1. ZrSSe (P3m1, #156): rVV10 formation energy -1.5 eV/atom
2. BaSrSnGe (Amm2): r²SCAN+D3(BJ)-ATM+SOC formation energy -0.8 eV/atom
3. Cs4Ag2TaNbSe8 (F222, #22): r2SCAN formation energy -1.2 eV/atom
4. TaV3Pt4 (I4/mmm, #139): AM05 (remark: doubtful: it includes the strain energy of another functional's geometry) formation energy -0.6 eV/atom
5. Ga2InN2Sb (Cm, #8): r2SCAN formation energy 0.0 eV/atom
6. Ca2Mg4Te5S (C2/m): r2SCAN formation energy -1.3 eV/atom
7. TiPt2Ga (P6_3/mmc, #194): HSE06 formation energy -1.0 eV/atom
8. LaYAl2 (Amm2, #38): LDA formation energy -0.4 eV/atom
9. YSc2AlO6 (R3, #146): MACE-MPA-0 (machine-learned potential) formation energy -3.4 eV/atom
10. Mo8CuAg (P-1): r²SCAN+SOC (remark: doubtful: it includes the strain energy of another functional's geometry) formation energy 0.3 eV/atom
11. Hf2N2Se (P-3m1, #164): LDA (remark: doubtful: it includes the strain energy of another functional's geometry) formation energy -1.9 eV/atom
12. Ni2PdS4 (Cmmm, #65): PBEsol (remark: doubtful: two programs disagree under PBEsol) formation energy -0.3 eV/atom